Computed values

compound & symmetry & theory & remark & average DOS within approximately ±0.4 eV of the Fermi level [states/eV per atom] \\
\hline
tetragonal Ir$_{3}$Ga$_{2}$Al & No. 123 & AM05 & doubtful: the average over energy may be far from the value at the Fermi level itself, and can even change the other way & 0.396 \\
tetragonal CaZn$_{11}$ & No. 141 & r²SCAN-L & - & 0.196 \\